{"formula": "Al4TeSeS2", "sg": "R3m", "case": "at 2 GPa", "xc": "GW (G0W0@r2SCAN)", "calculated band gap Eg [eV]": 1.42}
{"formula": "YOs2P2", "sg": "I4/mmm", "xc": "PBEsol", "calculated band gap Eg [eV]": 0.00}
{"formula": "CaGe2Te3", "sg": "Immm", "xc": "HSE06", "calculated band gap Eg [eV]": 1.08}
{"formula": "Ca6SeTe3S2", "sg": "C2", "xc": "r2SCAN+D3(BJ)-ATM", "calculated band gap Eg [eV]": 1.94}